Computed values

r2SCAN meta-GGA run on BaPd2Zn3(11-21) surface (P6/mmm) (remark: on (11−21), S next to Ba, H to Pd) finished: ΔE‡_diss(H2S*, r²SCAN) = 0.09 eV, transition-state (TS) energy for H2S splitting at the r2SCAN level = -0.465 eV
r2SCAN meta-GGA run on Ca5Pd2Sb(001) surface (I4/mcm) (remark: on the Sb side of (001), S next to Ca, H to Ca and Sb) finished: ΔE‡_diss(H2S*, r²SCAN) = 0.16 eV, transition-state (TS) energy for H2S splitting at the r2SCAN level = -0.542 eV
r2SCAN meta-GGA run on SrPd2Zn3(100) surface (Cmcm) (remark: on (100), S nearest to Sr, H to Zn) finished: ΔE‡_diss(H2S*, r²SCAN) = 0.02 eV, transition-state (TS) energy for H2S splitting at the r2SCAN level = -0.546 eV
r2SCAN meta-GGA run on Pd7In (Fm-3m), (111) surface (remark: on the Pd side of (111), next to Pd) finished: ΔE‡_diss(H2S*, r²SCAN) = 0.08 eV, transition-state (TS) energy for H2S splitting at the r2SCAN level = -0.722 eV, r2SCAN dissociative adsorption energy of H2S (adjacent fragments) = -1.69 eV
r2SCAN meta-GGA run on Zr10Ir3Pt3(0001) surface (P-62m) (remark: on the ZrPt side of (0001), nearest to Zr) finished: ΔE‡_diss(H2S*, r²SCAN) = 0.13 eV, transition-state (TS) energy for H2S splitting at the r2SCAN level = -0.734 eV
r2SCAN meta-GGA run on Pd3Sb (Pmma), (100) surface (remark: on the second side of (100), next to Pd) finished: ΔE‡_diss(H2S*, r²SCAN) = 0.27 eV, transition-state (TS) energy for H2S splitting at the r2SCAN level = -0.393 eV, r2SCAN dissociative adsorption energy of H2S (adjacent fragments) = -0.97 eV
r2SCAN meta-GGA run on Pd2In2Ga(0001) surface (P-3m1) (remark: on (0001), S next to In, H to Pd) finished: ΔE‡_diss(H2S*, r²SCAN) = 0.23 eV, transition-state (TS) energy for H2S splitting at the r2SCAN level = -0.005 eV, r2SCAN dissociative adsorption energy of H2S (adjacent fragments) = -0.72 eV
r2SCAN meta-GGA run on Mn3Pd5(221) surface (Cmmm) (remark: on (221), S next to Mn, H to Pd) finished: ΔE‡_diss(H2S*, r²SCAN) = 0.09 eV, transition-state (TS) energy for H2S splitting at the r2SCAN level = -0.371 eV